- orthorhombic LaCu4Ni intermetallic (Cmmm), biaxially strained by -1% in the (001) plane: CHGNet 0.3.0 (machine-learned potential) cell volume per atom 15 Å³/atom